Within HSE06 hybrid DFT, tetragonal Hf<sub>2</sub>NiZnN (P4/nmm) is found to have a N(E) within ~0.2 eV of E<sub>F</sub> of 0.330 states/eV per atom.
Within r2SCAN meta-GGA, the (11-20) surface of RbMgCrBr6 (P312) (6.6 Å film) is found to have a net spin moment of 0.33 μ_B/atom.
Within r2SCAN meta-GGA, orthorhombic YAlC(110) (Cmcm) (13.0 Å film) is found to have a mean nearest-neighbour (NN) spacing of 2.143 Å, a geometric slab thickness excluding atomic radii of 12.07 Å and a separation of the closest pair of atoms of 1.964 Å.
A substitutional Hf impurity at the Ta site in monoclinic KTaO<sub>3</sub> (C2/m) (1 in 6) was studied in HSE06 hybrid DFT, where its lattice constant a equals 10.79 Å, its b-axis length equals 3.857 Å, its cell length c equals 7.559 Å, its average distance from the dopant site to its 6 nearest neighbors equals 2.096 Å and its atomic volume change ΔΩ/Ω<sub>0</sub> equals 2.056 %.